Calculations on the gas-phase dissociative ionization e⁻ + InMe2(iPr) → InMe(iPr)⁺ + CH3 + 2 e⁻ with B2GP-PLYP-D3(BJ)//ωB97X-D3(BJ) (remark: not checked against measurements) yield a thermodynamic threshold energy at 0 K of 8.23 eV.

Calculations on dissociative electron capture by gaseous CFClBrI to give CClBrI + F⁻ with B2GP-PLYP-D3(BJ)//ωB97X-D3(BJ) (remark: not checked against measurements) yield a thermodynamic threshold energy at 0 K of 0.92 eV.

With r2SCAN-D4//ωB97X-D3(BJ), we obtain for the gas-phase dissociative electron attachment e⁻ + Si(GeH3)(OMe)3 → Si(GeH3)(OMe)2 + OCH3⁻ (remark: not checked against measurements) a thermodynamic threshold energy at 0 K of 3.32 eV.

With ωB97M-V//ωB97X-D3(BJ), we obtain for the gas-phase ion-pair formation e⁻ + PMe2(NHtBu) → PMe2⁻ + NHtBu⁺ (rearranged) + e⁻ (remark: not checked against measurements) a thermodynamic threshold energy at 0 K of 7.59 eV.

Calculations on the gas-phase ion-pair formation e⁻ + InF(NH2) → InF⁺ + NH2⁻ + e⁻ with B2GP-PLYP-D3(BJ)//ωB97X-D3(BJ) (remark: not checked against measurements) yield a thermodynamic threshold energy at 0 K of 10.16 eV.

With ωB97M-V//ωB97X-D3(BJ), we obtain for the gas-phase ion-pair process e⁻ + SiF(OH)3 → SiF(OH)2⁺ + OH⁻ + e⁻ (remark: not checked against measurements) a thermodynamic threshold energy at 0 K of 11.53 eV.

Calculations on the gas-phase ion-pair formation e⁻ + Ru(CO)4(OH2) → Ru(CO)3(OH2)⁻ (as loosely held pieces) + CO⁺ + e⁻ with B2GP-PLYP-D3(BJ)//ωB97X-D3(BJ) (remark: not checked against measurements) yield a thermodynamic threshold energy at 0 K of 13.75 eV.

Calculations on the gas-phase ion-pair formation e⁻ + GeCl2(NMe3) → GeCl(NMe3)⁺ + Cl⁻ + e⁻ with ωB97M-V//ωB97X-D3(BJ) (remark: not checked against measurements) yield a thermodynamic threshold energy at 0 K of 6.55 eV.

With PBE0-D3(BJ)//ωB97X-D3(BJ), we obtain for dissociative electron attachment to gas-phase (GaF3)2 yielding GaF3⁻ and GaF3 (remark: not checked against measurements) a thermodynamic threshold energy at 0 K of -0.20 eV.

With B2GP-PLYP-D3(BJ)//ωB97X-D3(BJ), we obtain for the reaction InCl2(NiPr2)(g) + e⁻ → InCl(NiPr2)⁺(g) + Cl(g) + 2e⁻ (remark: not checked against measurements) a thermodynamic threshold energy at 0 K of 10.39 eV.

Calculations on the gas-phase ion-pair formation e⁻ + GaCl(OMe) → GaCl⁻ + OCH3⁺ (rearranged) + e⁻ with PBE0-D3(BJ)//ωB97X-D3(BJ) (remark: not checked against measurements) yield a thermodynamic threshold energy at 0 K of 8.48 eV.

Calculations on the WF2Cl3⁻ + Cl dissociation channel of electron attachment to an isolated WF2Cl4 molecule with PBE0-D3(BJ)//ωB97X-D3(BJ) (remark: not checked against measurements) yield a thermodynamic threshold energy at 0 K of -0.51 eV.

Calculations on the reaction CrOCl4(g) + e⁻ → CrCl4⁺(g) + O(g) + 2e⁻ with PBE0-D3(BJ)//ωB97X-D3(BJ) (remark: not checked against measurements) yield a thermodynamic threshold energy at 0 K of 12.28 eV.

With PBE0-D3(BJ)//ωB97X-D3(BJ), we obtain for the gas-phase dissociative electron attachment e⁻ + Si(iPr)F2 → Si(iPr)F + F⁻ (remark: not checked against measurements) a thermodynamic threshold energy at 0 K of 2.03 eV.

With B2GP-PLYP-D3(BJ)//ωB97X-D3(BJ), we obtain for dissociative electron capture by gaseous MoCl3Br2 to give MoCl2Br2 + Cl⁻ (remark: not checked against measurements) a thermodynamic threshold energy at 0 K of -1.46 eV.

With PBE0-D3(BJ)//ωB97X-D3(BJ), we obtain for the gas-phase dissociative ionization e⁻ + CF3CH2OCF2CHF2 → CHF2CF2OCH2 + CF3⁺ + 2 e⁻ (parent molecule: 1,1,2,2-tetrafluoroethyl 2,2,2-trifluoroethyl ether) a thermodynamic threshold energy at 0 K of 12.97 eV.

With B2GP-PLYP-D3(BJ)//ωB97X-D3(BJ), we obtain for the gas-phase EI fragmentation pathway GeH3Cl + e⁻ → GeH3 + Cl⁺ + 2e⁻ (remark: not checked against measurements) a thermodynamic threshold energy at 0 K of 16.96 eV.

With r2SCAN-D4//ωB97X-D3(BJ), we obtain for the gas-phase ion-pair formation e⁻ + BMe2(OH2) → BMe(OH2)⁺ + CH3⁻ + e⁻ (remark: not checked against measurements) a thermodynamic threshold energy at 0 K of 9.59 eV.

Calculations on the CrO(OH)⁻ + O dissociation channel of electron attachment to an isolated CrO2(OH) molecule with B2GP-PLYP-D3(BJ)//ωB97X-D3(BJ) (remark: not checked against measurements; spin-contaminated) yield a thermodynamic threshold energy at 0 K of 2.61 eV.

Calculations on the gas-phase dissociative electron attachment e⁻ + V(OMe)2 → V(OMe) + OCH3⁻ with ωB97M-V//ωB97X-D3(BJ) (remark: not checked against measurements) yield a thermodynamic threshold energy at 0 K of 3.26 eV.

Calculations on the gas-phase dissociative electron attachment e⁻ + Ni(CO)(PMe3) → Ni(PMe3)⁻ (as loosely held pieces) + CO with B2GP-PLYP-D3(BJ)//ωB97X-D3(BJ) (remark: not checked against measurements; the double hybrid and the other functionals disagree) yield a thermodynamic threshold energy at 0 K of 3.72 eV.

With ωB97M-V//ωB97X-D3(BJ), we obtain for the gas-phase dissociative ionization e⁻ + C6F14 → n-C4F9⁺ + C2F5 + 2 e⁻ (parent molecule: perfluorohexane) a thermodynamic threshold energy at 0 K of 12.57 eV.

Calculations on dissociative electron capture by gaseous VO(NH2)2 to give V(NH2)2 + O⁻ with ωB97M-V//ωB97X-D3(BJ) (remark: not checked against measurements; unsure, as CCSD(T) disagrees) yield a thermodynamic threshold energy at 0 K of 4.91 eV.

Calculations on the gas-phase ion-pair process e⁻ + Si(NH2)4 → Si(NH2)3⁺ + NH2⁻ + e⁻ with CCSD(T)//ωB97X-D3(BJ) (remark: not checked against measurements) yield a thermodynamic threshold energy at 0 K of 9.51 eV.